Q: What does r²SCAN give for Mg6PdAu3 [P21/m]?
A: The theoretical band gap with spin-orbit coupling is 0.00 eV.